Computed values

compound, symmetry, case, method, remark, result
densified amorphous SiO2, -, "one Kr atom, at one cell's lowest site, centred 2.95 Å from the nearest atom of the undisturbed glass, closest contact Kr to O 3.03 Å, at rest", r²SCAN+rVV10, the glass is a bond-switching model, "highest harmonic vibrational wavenumber of the guest in the rigid glass 110 cm-1; guest harm. vib. freq. (2nd highest, glass fixed) 80 cm-1; 3rd highest harmonic vibrational wavenumber of the guest in the rigid glass 50 cm-1"
bare TiN(100) versus amorphous Si3N4 with 4.3 NH2 and 4.3 NH per nm², -, "initial uptake of tricarbonyl(1,3-cyclohexadiene)ruthenium after the inhibitor butanethiol (100 Pa; a full layer wherever it stays), precursor at 10 Pa", transition-state theory on rev-vdW-DF2//r²SCAN+rVV10 (no better than guessing on published processes), "this method missed its lab check on sticking probabilities; first steps on ideal surfaces, not a film's selectivity; one patch of a glass that a learned potential made; the slab has a lower form; this approach missed its lab check on selectivity; uptake on TiN(100) is rough", "orders of magnitude in uptake-rate ratio, TiN(100) over Si₃N₄, at 150 °C -52.0; orders of magnitude in uptake-rate ratio, TiN(100) over Si₃N₄, at 250 °C -42.3; orders of magnitude in uptake-rate ratio, TiN(100) over Si₃N₄, at 350 °C -35.7"
interstitial La in amorphous W₂N, -, "starting positions at the largest voids, after relaxation, mean over sites", DFT-r2SCAN, not checked against measurements; a learned potential made the glass, formation energy in the La-rich limit (bulk La reference) -1.61 eV
non-crystalline Hf₂Si₂O₅N₂, -, "reaction Hf-N + H2O → Hf-OH + H-N of one molecule with one Hf-N bond, at one 2.08 Å bond picked as typical, with the attacked Hf bonded to 5 O and 2 N, and the leaving N to 1 Si and 2 Hf at angles of 106° and 122° to the bond, at the transition state", r²SCAN+rVV10, a learned potential made the glass; other bonds change too; the attacked bond doesn't fully break, net Bader charge of the hafnium atom under attack 2.54 e; partial charge (Bader) on the leaving N -1.92 e; AIM charge on the oxygen atom from the reactant molecule -1.31 e; q_Bader(transferred H) 0.54 e
bare Ru(0001) surface, -, "reaction Hf(NMe2)4 → C8H23HfN4* + H* (by C-H scission; Hf(NMe2)4 = tetrakis(dimethylamido)hafnium) at a full inhibitor layer of bis(dimethylamino)dimethylsilane (bound by SiMe2(NMe2)2 → SiC6H17N2* + ½ H2; 1.9 per nm²), 1.57 nm² slab cell, gas phase at 10 Pa", transition-state theory on rev-vdW-DF2//r²SCAN+rVV10, "not checked against measurements; the inhibitors move aside, over an unknown barrier; with estimated vibrations", "Arrhenius activation energy referenced to the adsorbed state at 250 °C 1.18 eV; log k (base 10, k in s⁻¹) for the surface reaction from the adsorbed state at 250 °C -2.7; log10(k_rev/s⁻¹) at 250 °C 6.7; log10 of the fraction of impinging molecules that react at 250 °C -17.3"
β-Ga2O3 (C2/m) with Nb on 4.17% of the Ga sites (1.6×10²¹ cm⁻³), -, "periodic array of neutral dopants, site beside 6 O, at the undoped r2SCAN lattice, site symmetry m, no spin-orbit coupling", DFT-r2SCAN, "not checked against measurements; dopant states pin the Fermi level, so the carrier count is an estimate", net magnetic moment per dopant 1.66 μB; magnetisation projected onto the Nb atom 1.26 μB; magnetization on the sites adjacent to Nb 0.02 μB
gaseous Ir(PH3)⁻, -, "triplet, anion of: (phosphine)iridium", PBE0-D3(BJ)//ωB97X-D3(BJ), "the singlet is spin-contaminated, so the true gap is probably about twice this; a ground state's spin is unsure", ΔE_elec(singlet − triplet) 0.07 eV
hydrogen-terminated 4H-SiC(0001̄) surface, -, "reaction CH3(g) + H* → CH4(g) (abstraction by a radical) at a surface C atom, 0.98 nm² simulation cell", HSE06-D3(BJ)//r²SCAN+rVV10, not checked against measurements, "reactant adsorption energy (negative if bound) -0.14 eV; energy of reaction between isolated reactants and isolated products -0.29 eV; reaction energy to the adsorbed product state, referenced to the separated reactants, before desorption -0.46 eV; desorption energy of the gas-phase product 0.17 eV"
Cu (copper), Fm3̄m, "Mo diffusion via vacancies, Cu-site substitutional–vacancy pair, vacancy also on the Cu site", optB86b-vdW on r²SCAN geometries, -, local magnetic moment on Mo in the transition state 0.0 μB
the gas-phase dissociative electron attachment e⁻ + NiH(acac) → Ni(acac) + H⁻, -, acac: acetylacetonato, PBE0-D3(BJ)//ωB97X-D3(BJ), not checked against measurements, thermodynamic threshold (T = 0 K) 1.75 eV
amorphous InGaZnO4 (cooled at 270 K/ps), -, "O atom (bonded to 2 In and 1 Zn; 3.57 Å from the defect) at interstitial H (charge -1; as a hydroxyl; nearest metals Ga at 2.5 Å, Zn at 2.6 Å, Ga at 2.6 Å, In at 2.8 Å and Ga at 3.0 Å)", LAK on r²SCAN geometries, "such values missed their lab check; a learned potential made the glass; metals trap two of the electrons, and in HSE06 such forms are almost never as stable as charge +1; includes a lasting rearrangement of the glass", ¹⁷O quadrupole coupling constant (C_Q) 5.58 MHz
the gas-phase reaction YCp2(hmds) → YCp2 + hmds, -, hmds: bis(trimethylsilyl)amido, r²SCAN-D4//PBE0-D3(BJ), not checked against measurements, bond dissociation enthalpy at 298 K 446.7 kJ mol⁻¹
"isolated Al atom on defective free-standing ML 1H-WSe₂ (one V_Se, upper Se sublayer)", -, -, HSE06+rVV10 on r²SCAN+rVV10 geometries, the same calculation in r2SCAN+rVV10 missed its lab check, "E_ads at the most favorable site, referenced to the isolated atom, positive for binding 3.05 eV; ΔE_TS for atom permeation, referenced to the gas-phase atom 0.37 eV; energy relative to an adatom on the pristine sheet at its deepest site -2.02 eV; energy of the penetration transition state referenced to the adatom on the pristine sheet 1.41 eV"
Si₃N₄(0001) (beta phase) with surface concentrations of 6.0 × 10¹⁴ F/cm² and 6.0 × 10¹⁴ NH/cm², -, "reaction Si* + F* + H2(g) → SiH* + HF(g) at a top Si atom (originally bonded to 3 N and 1 F), in-plane supercell area: 1.50 nm2", r²SCAN+rVV10, not checked against measurements, ligand-uptake reaction energy 1.59 eV
OH-terminated amorphous HfO₂ (6.7 OH nm⁻²), -, "reaction O-H* + Hf(NMe2)4 → O-Hf(NMe2)3* + HNMe2 (Hf(NMe2)4 = tetrakis(dimethylamido)hafnium) at a full inhibitor layer of pivalic acid (bound by tBuCOOH + OH* → C5H9O2* + H2O; 3.3 per nm²), less one molecule per cell,, 1.19 nm² slab cell, gas phase at 10 Pa", transition-state theory on rev-vdW-DF2//r²SCAN+rVV10, not checked against measurements; one patch of a glass that a learned potential made; with estimated vibrations, "log10(net TOF / s⁻¹) at 150 °C, without competing reactions -10.6; log10(net TOF / s⁻¹) at 250 °C, without competing reactions -10.0; log10(net TOF / s⁻¹) at 350 °C, without competing reactions -9.5"
BH₂OC(CH₃)(CHC(CH₃)(O))* on Ir(111), -, -, r²SCAN+rVV10//rev-vdW-DF2, "the same calculation in rev-vdW-DF2 missed its lab check; some starts fell apart, so it may be short-lived", "adsorption energy E_ads (negative = bound) -2.70 eV; formation energy with BH₃(g), H₂O(g), CH₄(g) and H₂(g) as reference species 1.56 eV"
antipolar o-ZrO₂ (Pbca) with 6.25% B cation substitution compensated by 1.56% vacancies on the O sublattice, -, "0 GPa, Zr₃₀B₂O₆₃ quasirandom supercell, single configuration", HSE06 on r²SCAN+rVV10 geometries, not checked against measurements, relative energy (polar Pca2_1 phase = 0) -2.0 meV per formula unit
self-trapped-hole peroxide state (q = +2) in a-In-Ga-Zn-O with In:Ga:Zn = 1:1:4, -, "residing within a few Å of oxygen at the upper edge of the valence band, initially bound to zinc at 1.87, 1.94 and 1.96 Å, E_F at the bottom of the conduction band, relative to the film without defects", HSE06 (relaxed in HSE06), "a learned potential made the glass; not checked against measurements, and a related check on crystals missed; one site in one model", energy of formation for charge state +2 2.73 eV
monoclinic ZrO2, P21/c, "Cr on Zr's site, net spin 1 μB at charge +1 and 2 μB at charge 0", HISS, this method missed its lab check, (0/1+) defect level above the top of the valence band 0.95 eV; (0/1+) defect level below the bottom of the conduction band 5.18 eV
wet-etch step in which aqueous HF₂⁻ cleaves Ge(OH)₃-Cl at the Ge-Cl bond, -, "3 extra explicit H2O, [etchant] = 1 M, associative pathway", PBE0-D3(BJ)/SMD//B3LYP-D4, this method missed its lab check; the change with temperature is unreliable, log10 of the Eyring rate constant per bond (s⁻¹) at 80 °C and 1 M etchant 7.9
perovskite SrTiO₃/BaTiO₃ (110) superlattice, -, "3 and 1 cation planes in turn, stress-free, space group Pm, pseudocubic axes a ≤ b, single domain at 0 K and fixed strain", DFT-PBEsol, "the same calculation in r2SCAN+rVV10 missed its lab check; functionals disagree over twofold along one direction; functionals disagree on how polar it is; the cell is polar, so this may be a frozen ferroelectric's response; its symmetry isn't settled; omits the quantum motion that keeps real SrTiO3 non-polar", mean static dielectric constant ε_0 192; static dielectric constant perpendicular to the layers 174; static dielectric tensor component ε_aa 145; static dielectric tensor component ε_bb 145; total (ionic + electronic) dielectric constant in the c direction 286
Al₄Pt₄Ba₃, Cmcm, "r2SCAN cell and atomic positions, with c > a > b", r²SCAN with spin–orbit coupling + Boltzmann transport with a constant mean free path, not checked against measurements, "Δρ_⊥/ρ_0 (orbital, averaged over three axes, Bλ = 100 T·nm) 3.5 %; Δρ_⊥/ρ_0 (orbital, averaged over three axes, Bλ = 1000 T·nm) 65 %; relative resistivity change from orbital motion in a longitudinal magnetic field, averaged over three axes at Bℓ = 100 T nm 1.3 %; relative resistivity change from orbital motion in a longitudinal magnetic field, averaged over three axes at Bℓ = 1000 T nm 19 %"
"Ru(EtCp)2 adsorbed on bare θ-TaN(0001), ending in Ta", -, associative (non-dissociative) adsorption at 1.12 nm⁻², r²SCAN+rVV10, "the program warned about an electronic state; partly dissociated, with a bond stretched by over 18%; the surface is metastable, as it has a lower form; at best metastable, as a reacted form is lower in r2SCAN+rVV10", "deformation energy of the substrate 0.40 eV; distortion energy of the adsorbate, E_dist,ads 8.13 eV; interaction energy of the strained adsorbate and surface in the distortion/interaction analysis -12.83 eV; nonlocal correlation contribution to the adsorption energy (dispersion) -1.49 eV"
gaseous difluoromethane (CH2F2), -, "C atom (bonded to 2 H and 2 F), gas phase, single molecule", r²SCAN+rVV10, -, d(C–H) 1.09 Å; d(C–F) 1.36 Å
gas-phase dissociative ionization e⁻ + SnMeF → SnMe⁺ + F + 2 e⁻, -, -, PBE0-D3(BJ)//ωB97X-D3(BJ), not checked against measurements, thermodynamic threshold (T = 0 K) 11.73 eV
clean (100)-oriented TiN surface, -, "reaction [C5H7O2]* + Ru(tmm)(CO)3 → [C5H7O2]Ru(tmm)(CO)2* + CO (Ru(tmm)(CO)3 = tricarbonyl(trimethylenemethane)ruthenium) at a full inhibitor layer of acetylacetone (enol) (bound by Hacac → C5H7O2* + ½ H2; 3.4 per nm²), 1.78 nm² slab cell, gas phase at 10 Pa", transition-state theory on r²SCAN+rVV10, "not checked against measurements; from a constrained structure, not a true saddle; its electronic state is in doubt; the final products' energy is unknown; with estimated vibrations", "log10(net TOF / s⁻¹) at 150 °C, without competing reactions -58.2; log10(net TOF / s⁻¹) at 250 °C, without competing reactions -47.5; log10(net TOF / s⁻¹) at 350 °C, without competing reactions -40.2"
Σ43 (335)[1-10] symmetric tilt grain boundary in rock-salt ZrN, -, -, LAK + Landauer transport, the same calculation in r2SCAN missed its lab check on pure metals' clean boundaries, specific resistance (resistance × area) 1.43 fΩ m²; average electron reflection coefficient 62.1 %; Landauer–Büttiker conductance per unit area 0.4353 ×10¹⁵ S/m²
silver atom replacing platinum in a free-standing 1T-PtSe₂ monolayer, -, -, DFT-HSE06, a hybrid suits the metal reservoir poorly; not checked against measurements, formation energy when neutral (from fcc Ag and fcc Pt) 3.04 eV
wurtzite GaN(0001) thin-film capacitor with its top and bottom Ag(111) electrodes shorted together, -, "8-cation-layer film, fcc Ag electrodes strained to the film's lattice, monodomain, sharp interfaces", PBEsol on r²SCAN+rVV10 geometries, "the same calculation in HSE06 missed its lab check; in GaN, electron barriers came out too high and hole barriers too low", electron barrier Φ_e at the interface with negative bound polarization charge 1.54 eV; electron barrier Φ_e at the interface with positive bound polarization charge 0.75 eV; p-type SBH (polarization away from the interface) 0.40 eV; p-type SBH (polarization into the interface) 1.20 eV
intact O₂ molecule in the interstitial space of amorphous In–Ga–Zn oxide (In/Ga/Zn = 1/1/2), -, "at the edge of a void, where it stays an S = 1 O₂ molecule at net charge 0, neither O attached to a metal, electron chemical potential at the CBM, O₂ gas reservoir", DD-PBE0, "a learned potential made the glass; not checked against measurements, and a related check on crystals missed; without dispersion; one site in one model", energy of formation for charge state 0 0.72 eV
"B-doped GaAs (F-43m, 6.25% of Ga sites substituted, 1.4×10²¹ cm⁻³)", -, "periodically repeated neutral dopants, lattice constants fixed at the undoped r2SCAN values, no SOC", TASK on r²SCAN geometries, not checked against measurements, "v_doped/v_undoped (conduction band velocity, supercell folding corrected, at the filling level for one electron per dopant) 0.99; spectral weight of the unfolded conduction band at the hypothetical E_F for n = N_dopant 88 %; B character of the conduction band at the Fermi level corresponding to one electron per dopant 4.3 %; host CB weight on the substitution site before doping (at E_F for one electron per dopant) 3.9 %"
ZB gallium monoarsenide, -, Sr substituting for Ga, DD-RSH-CAM, a lower state may be missing; a charge may not be stable; a further charge may be stable; this method missed its lab check, max. stable charge state q 1 e